amorphous form of InGaZnO4, O atom (bonded to 1 In and 3 Ga; to 3 Ga without the defect; 3.47 Å from the defect) at an O vacancy (charge +2; the missing O was bonded to 1 Ga and 2 Zn; nearest metals Zn at 2.6 Å, Zn at 2.8 Å, Zn at 2.9 Å, Ga at 2.9 Å and Ga at 3.5 Å)
functional: r²SCAN
remark: not checked against measurements; a learned potential made the glass; without the cell's charged background, about 0.2 eV higher per unit of positive charge; with the core hole its sign may differ
initial-state O 1s binding-energy shift (relative to its element's mean in the defect-free film): 0.65 eV
initial-state O 1s binding-energy shift (relative to the same atom without the defect): 0.20 eV